Task: estimate the r2SCAN ΔSCF on r2SCAN+rVV10 geometries result for an N atom (bonded to 2 C, and to In of the surface) of intact adsorbed pyridine on clean (111) facet of bixbyite-structured In2O3 (coverage 0.56 per nm²) (remark: not checked against measurements).
Answer: ΔBE(N 1s) relative to N bonded to 2 C in gaseous pyridine 0.53 eV, initial-state part of the N 1s shift (relative to N bonded to 2 C in gaseous pyridine) 2.22 eV and final-state (screening) part of the N 1s shift (relative to N bonded to 2 C in gaseous pyridine) -1.69 eV

Task: estimate the r2SCAN+rVV10 result for an O atom (bonded to Mo) of intact adsorbed MoO2Cl2 on (-111)-oriented monoclinic HfO2 with a hydroxylated surface holding 2.3 terminal OH, 2.3 bridged OH and 2.3 H2O per square nanometre (coverage 0.76 per nm²) (remark: a bond of the surface opens).
Answer: internuclear distance of the oxygen-molybdenum bond 1.68 Å and perpendicular height above the outermost heavy atom of the adsorbate-free substrate 1.1 Å

Task: estimate the HSE06 ΔSCF on r2SCAN+rVV10 geometries result for an F atom (in F5W; bonded to W; one of 2 alike) of the adsorbed product of the step WF6 → WF5* + F* on bare MgO(100) (coverage 0.71 per nm²) (remark: its lab check passed, but had no case like this; the product may have lower forms).
Answer: binding energy Eb of the fluorine 1s level with respect to the vacuum level of the surface without adsorbates (calibrated to one measured line) 688.86 eV

Task: estimate the r2SCAN+rVV10 on rescaled rev-vdW-DF2 geometries result for outward transport of nitrogen atoms at the ScSi (010) facet terminated by scandium (axes c < a < b, the most weakly bound atom of an adsorbed layer of 10.3 N atoms/nm² (6 per cell), with the others left on the surface, from its most stable site 2.15 to 4.3 Å deep to that up to 2.15 Å deep) (remark: not checked against measurements; a host atom moved far off its site).
Answer: zero-point-exclusive overall barrier height 1.31 eV

Q: What does rev-vdW-DF2//r2SCAN+rVV10 give for the etch step (*C)3Si• + CH3Cl(g) → (*C)3SiCl + CH3(g) (the dangling bond taking Cl from CH3Cl) on 4H-SiC(0001) with a monolayer of H (one on each outermost Si atom) (0.98 nm² cell) (remark: not checked against measurements; on the hexagonally stacked one of this polytype's two terraces)?
A: The E_ads = E(surface + reactant) − E(surface) − E(reactant) is -0.21 eV, the relative energy of the separated products (separated reactants = 0) is -0.94 eV, the final-state energy relative to the separated reactants (products still adsorbed) is -1.04 eV and the desorption energy of the gas-phase product is 0.10 eV.

Q: What does r2SCAN+rVV10 give for the etch step H2O2(g) → H2O (near the surface, with no covalent bond to it) + O (on the site's own Si and its neighbour Si), with the surface's Si-Si parted (the first reaction of H2O2 near the Si-Si back bond of (*Si)(*SiH)2SiF) on slab of Si(110) whose top-layer atoms are each capped with one H (1.25 nm² cell)?
A: The ZPE correction to the reactant adsorption energy is 0.04 eV and the ZPE correction to the reaction energy (separated reactants → product) is 0.05 eV.

Task: estimate the harmonic transition-state theory on rev-vdW-DF2 result for Ni(CH2CHCH2)* → Ni(CH2CHCH)* + H* on the Al-terminated Ni2Al3(10-11) surface (remark: this method missed its lab check on barriers).
Answer: log10(k1/s⁻¹), forward step, T = 200 °C 3.4, log10(k1/s⁻¹), forward step, T = 300 °C 5.0, log10(k1/s⁻¹), forward step, T = 400 °C 6.1 and log10 of the reverse rate constant in s⁻¹ at 300 °C, per site at unit coverages 4.7

Q: What does HSE06 on r2SCAN geometries give for Zn-site Al at an a-type TED in ZnO in P6_3mc (Burgers vector 1/3⟨11-20⟩, line along [0001], glide plane (1-100), core structure: 8 ring, one defect per 10.4 Å of line) (remark: the same calculation in r2SCAN missed its lab check in Si)?
A: The binding energy to the dislocation in charge state +1 (positive = attractive) is 0.44 eV.

Q: What does r²SCAN give for a Zn atom (bonded to 4 O and 1 H; to 4 O without the defect; 2.12 Å from the defect) at an O vacancy with one H 2.1 Å away (charge -1; as H on metal; the missing O was bonded to 3 In and 1 Zn; the metals nearest to the vacant site are Zn at 1.7 Å, In at 1.7 Å, In at 2.1 Å, In at 2.6 Å and Zn at 3.6 Å) in a-InGaZnO (In:Ga:Zn = 2:1:2) (remark: not checked against measurements; a learned potential made the glass; it may ionize in a larger cell; metals trap two of the electrons, and in HSE06 such forms are almost never as stable as charge +1; without the cell's charged background, about 0.2 eV higher per unit of positive charge; with the core hole its sign may differ)?
A: The initial-state contribution to the Zn 1s binding energy shift from the average over Zn atoms in the defect-free film is -0.03 eV and the initial-state Zn 1s core-level binding energy shift relative to the same atom in the defect-free structure is -0.07 eV.

Q: What does r²SCAN give for an O atom (bonded to 3 Ga; 3.48 Å from the defect) at an O vacancy (charge 0; the missing O was bonded to 3 Ga; nearest metals Ga at 1.4 Å, Ga at 1.5 Å, Ga at 2.8 Å, Ga at 3.2 Å and Ga at 3.3 Å) in a-Ga2O3 (remark: not checked against measurements; a learned potential made the glass; with the core hole its sign may differ)?
A: The initial-state contribution to the O 1s binding energy shift from the average over O atoms in the defect-free film is 0.10 eV and the initial-state O 1s core-level binding energy shift relative to the same atom in the defect-free structure is -0.06 eV.

Task: estimate the r2SCAN+rVV10//rev-vdW-DF2 result for Mo((CH3)3CN)2(N(CH3)2)2 adsorbed on Mo(110) precovered with 4.6 CO per nm² (1.75 nm² cell) (remark: the same calculation in rev-vdW-DF2 missed its lab check on clean surfaces).
Answer: adsorption energy E_ads (negative = bound) -5.10 eV and change in adsorption energy relative to the clean surface (positive = weaker binding) 0.18 eV

Task: estimate the LAK on r2SCAN geometries result for an O atom (bonded to 4 In; 3.56 Å from the defect) at an O vacancy (charge +2; the missing O was bonded to 4 In; nearest metals In at 2.3 Å, In at 2.3 Å, In at 2.5 Å, In at 2.7 Å and Ga at 3.8 Å) in amorphous In-Ga-O with In:Ga = 2:1 (remark: such values missed their lab check; a learned potential made the glass).
Answer: C_Q(¹⁷O) 2.72 MHz